hydrogenated a-SiC containing 42 atom % H (Si₄₀C₄₄H₆₀ supercell), reaction Si-C + H2 → Si-H + H-C of one molecule with one Si-C bond, attack at Si in 4-fold C coordination, breaking a typical 1.88 Å bond to C, which has 2 H and 2 Si nearest neighbors and bond angles of 107°, 108° and 111° with that bond; r2SCAN+rVV10 (remark: barely checked against measurements; the glass is a bond-switching model; other bonds change too; probably about 0.2 eV too low, to judge by coupled cluster on molecules); energy of the activated complex relative to the free gas and the bare glass: 2.73 eV; energy barrier relative to the most stable pre-reaction complex at the bond: 2.82 eV
amorphous InGaZnO₄ (a-InGaZnO₄), O atom (bonded to 1 Ga and 2 Zn; to 1 Ga and 3 Zn without the defect; 1.98 Å from the defect) at interstitial H (charge -1; as a hydroxyl; nearest metals Ga at 2.5 Å, Ga at 2.5 Å, Zn at 2.6 Å, Zn at 3.0 Å and In at 3.3 Å); r2SCAN meta-GGA (remark: not checked against measurements; a learned potential made the glass; it may ionize in a larger cell; metals trap two of the electrons, and in HSE06 such forms are almost never as stable as charge +1; includes a lasting rearrangement of the glass; without the cell's charged background, about 0.2 eV higher per unit of positive charge; with the core hole its sign may differ); initial-state ΔBE(O 1s) vs. the O mean in the defect-free film: -0.01 eV; defect-induced initial-state shift in the O 1s binding energy of the same atom: -0.72 eV
Zn atom adsorbed on the Ir(111) surface; detailed balance with unit sticking on r2SCAN+rVV10//rev-vdW-DF2 (remark: the same calculation in rev-vdW-DF2 missed its lab check on binding energies); log10 k_des (s⁻¹) at 200 °C: -9.6; log10 k_des (s⁻¹) at 300 °C: -5.5; log10 k_des (s⁻¹) at 400 °C: -2.6
LiTaO₃ (#161), LiNbO₃ structure, under uniaxial tensile stress along [101̄1̄]; r2SCAN meta-GGA; transverse strain perpendicular to the loading direction and to [1̄21̄0] at 10% tensile strain: -1.9 %; transverse strain perpendicular to the loading direction and to [1̄21̄0] at 12.5% tensile strain: -2.1 %
HCHO-adsorbed α-quartz SiO₂ (0001) surface, 9.7 geminal silanol groups/nm², adsorbed as the whole molecule, 0.70 per square nanometre; RPBE-D3//r2SCAN+rVV10 (remark: the same calculation in r2SCAN+rVV10 missed its lab check; at best metastable, as a reacted form is lower in r2SCAN+rVV10); adsorption energy (negative if bound): -0.26 eV
unimolecular decomposition of RuOF₂(g) to RuOF(g) and F(g); CCSD(T)//ωB97X-D3(BJ) (remark: not checked against measurements; some of this molecule's thresholds have a large triples correction; a ground state's spin is unsure); bond cleavage energy at 0 K: 4.20 eV
Pmn21-HfO₂ (polar orthorhombic) as a freestanding (011) slab 5 cation layers thick, indexed on a 3.4 × 5.1 × 3.8 Å cell, 1×2 cell, with 1 × (O²⁻ added on the positive face and O²⁻ taken off on the negative face) per 87 Å² cell; r2SCAN+rVV10 (remark: not checked against measurements; includes the effect of the field from its faces' net charge; it may have no barrier to the lower form; only metastable); half the slab's total excess 2D stress along the 6.81 Å lattice vector (tensile positive): 2.92 N/m; excess stress per surface transverse to the 6.81 Å cell edge (positive values tensile): 2.90 N/m; magnitude of the excess shear stress per face along the 6.81 Å cell edge: 0.43 N/m
GeCl₄ on fluorinated α-Al₂O₃(0001) with 15.3 bridging F/nm², adsorbed as the whole molecule, 0.73 per square nanometre; HSE06-D3//r2SCAN+rVV10 (remark: not checked against measurements); adsorption energy (negative if bound): -0.47 eV